Simulation summary

A neutral O vacancy in TlAc3O6 [Cmc2_1] was studied in DFT (r2SCAN), where its change in total supercell magnetisation on introducing a vacancy equals 0.00 Bohr magnetons.